Calculated properties

Calculations on Nb3Ag2 (#139) with PBEsol yield a ΔEf of 0.08 eV/atom.